We ran DFT-r2SCAN on an O atom (neighbours Ga at 1.84 Å (which has 4 O), Ga at 1.85 Å (4 O), Ga at 2.13 Å (5 O)) in amorphous Ga2O3 (defect-free, quenched sample 7) (remark: not checked against measurements; a learned potential made the glass) and found that its initial-state O 1s binding-energy shift (relative to its element's mean in the defect-free film) is 0.02 eV.

When inward diffusion of S at the Si-terminated hexagonal MoSi2(10-11) surface (1.4 S/nm², most stable surface site → most stable subsurface site within the top 2.15 Å) is calculated with rev-vdW-DF2 (remark: not checked against measurements; the saddle leads to a state with a displaced host atom), the overall barrier (without zero-point energy) is 5.18 eV, the zero-point correction to the barrier is -0.01 eV and the rate prefactor (300 °C) is 3.8e+12 s⁻¹.

When an O atom (bonded to 1 Ga and 3 Zn; 2.81 Å from the defect) at an O vacancy holding one H (charge -1; as H on metal; the missing O was bonded to 1 Ga and 3 Zn; nearest metals Ga at 1.7 Å, Zn at 1.8 Å, Zn at 2.3 Å, Zn at 2.6 Å and Zn at 3.1 Å) in amorphous Ga-Zn-O with Ga:Zn = 1:5 is calculated with LAK on r2SCAN geometries (remark: such values missed their lab check; a learned potential made the glass; it may ionize in a larger cell; metals trap two of the electrons, and in HSE06 such forms are almost never as stable as charge +1), the quadrupole coupling C_Q of ¹⁷O is 2.38 MHz.

When the reactant complex of the gas-phase protolysis Pt(CH3O)(CH3)2Cp + CH3OH → Pt(CH3O)2(CH3)Cp + CH4 (singlet) is calculated with PW6B95-D3(BJ)//ωB97X-D3(BJ) (remark: not checked against measurements), the enthalpy at 298 K relative to the separated reactants is -40.3 kJ/mol.

We ran HSE06-D3(BJ)//r2SCAN+rVV10 on the reaction H2S(g) → SH* + H* (dissociative adsorption) at facing atoms of two dimer rows (bare Si and bare Si) on clean Si(001)-2×1 (2.36 nm² cell) (remark: not checked against measurements) and found that its adsorption energy before reaction (negative if bound) is -1.09 eV.

When an In atom (with a share of the trapped electrons; neighbours O at 2.17, 2.19, 2.20 and 2.39 Å; nearest metal In at 2.97 Å; 1.95 Å from the defect) at an O vacancy with one H 3.6 Å away (charge -1; as H on metal; the missing O was bonded to 3 In and 1 Zn; the metals nearest to the vacant site are In at 1.7 Å, In at 2.0 Å, In at 2.3 Å, In at 3.5 Å and In at 3.9 Å) in amorphous In-Ga-Zn-O (In:Ga:Zn = 10:1:1) is calculated with r2SCAN ΔSCF (remark: not checked against measurements; a learned potential made the glass; it may ionize in a larger cell; metals trap two of the electrons, and in HSE06 such forms are almost never as stable as charge +1; without the cell's charged background, about 0.2 eV higher per unit of positive charge), the core-level In 3d binding-energy shift (relative to its element's mean in the defect-free film) is -0.66 eV.

We ran HISS on a-In-Ga-Zn-O (In:Ga:Zn = 5:1:6) containing an O_i defect (site that relaxes to a peroxide ion in charge state 0, with one O bonded to two Zn at 1.97 and 1.99 Å and the second O to two In at 2.15 and 2.24 Å) (remark: a learned potential made the glass; not checked against measurements, and a related check on crystals missed; a single hole may be bound too weakly; one site in one model; a lower form of another sort isn't counted) and found that its transition level below conduction band (0/-1) is 0.16 eV.

When an O atom (bonded to 3 In; 2.82 Å from the defect) at two interstitial H from a split H2 (charge 0; as one H on metal and a hydroxyl; the metals nearest to either H are In at 1.8 Å, Zn at 2.3 Å, In at 2.6 Å, In at 2.8 Å and In at 3.2 Å) in amorphous In-Zn oxide (In:Zn = 5:1) is calculated with DFT-r2SCAN (remark: such values missed their lab check; a learned potential made the glass), the quadrupole coupling C_Q of ¹⁷O is 4.75 MHz and the field-gradient asymmetry η is 0.43.

When a Co atom (in C5H5Co; bonded to 5 C, and to 4 W of the surface) of the adsorbed product of the step Co(C5H5)(CO)* → Co(C5H5)* + CO* (earlier: CoCp(CO)2 dissociates at its bond to CO) on bare W(110) (coverage 0.88 per nm²) is calculated with r2SCAN+rVV10 (remark: the product may have lower forms), the shortest bond length Co-C is 2.07 Å, the longest bond length Co-C is 2.10 Å, the shortest bond length Co-W (to the surface) is 2.36 Å, the longest bond length Co-W (to the surface) is 2.80 Å and the height above the adsorbate-free surface's top heavy atom is 1.7 Å.

When the W_Mo-C_i pair in Mo [Im-3m] (108-site cell, d_pair = 3.54 Å, 2 host neighbors in common, CN(C–Mo) = 6) is calculated with DFT-r2SCAN (remark: not checked against measurements), the binding energy (positive if they attract) is -0.006 eV.

When an ordered monolayer of the amine C18H39N (R-NH2 → RNH2*, R = octadecyl) on bare Ag(111) (4.63 molecules per nm², 1 per cell) is calculated with rev-vdW-DF2 (remark: this kind of calculation missed its lab check; such changes were mostly too negative), the change in work function on coating is -2.45 eV.

We ran DLPNO-CCSD(T)/CBS//B3LYP-D4 plus ωB97M-V/SMD solvation on the cleavage of the Ge–O bond in Ge(OH)3-OH by aqueous HF (3 additional explicit water molecules, 1 M etchant, associative mechanism) (remark: this method missed its lab check) and found that its Gibbs energy of the reactant complex relative to the separated reactants (25 °C) is 20.4 kJ/mol, its Gibbs energy of the second intermediate relative to the separated reactants (adduct, 25 °C) is 14.3 kJ/mol and its Gibbs energy of the product complex relative to the separated reactants (25 °C) is 8.5 kJ/mol.